{"compound": "W on a Co site at the Σ5 (310)[001] symmetric tilt grain boundary of CaF2-type CoSi2", "system": "substituting for Co 0.2 Å from the boundary plane, one solute atom per 0.89 nm²", "method": "r²SCAN", "remark": "not checked against measurements; a lower, rearranged form isn't counted", "segregation energy from its most stable form, off the lattice sites beside an empty Co site, in bulk CoSi2 (negative if bound) [eV]": -1.86}